First-principles data

| Crystal | Symmetry | Method | Remark | Formation energy [eV per atom] |
|---|---|---|---|---|
| Pd2YZn | No. 194 | GGA-PBEsol | - | -0.78 |
| MgPdY | No. 62 | SCAN | doubtful: it includes the strain energy of another functional's geometry | -0.81 |